DFT results

At the r²SCAN+rVV10 level, ZrCl$_4$ on Si(110) whose top Si atoms each carry one H (not dissociated, surface concentration 0.80E14 cm-2) shows a closest nonbonded contact between adsorbate Zr and surface H of 3.03 angstrom and a largest change in zirconium-chlorine bond length on adsorption of 0.006 angstrom.
At the r²SCAN+rVV10 level, Zr(NMe2)4 adsorbed on Si0.5Ge0.5(100)-(2×1), with one H on each dimer atom (not dissociated, surface concentration 0.82E14 cm-2) (remark: one random arrangement of the alloy) shows a closest nonbonded contact between adsorbate Zr and surface H of 3.17 angstrom and a largest change in zirconium-nitrogen bond length on adsorption of 0.012 angstrom.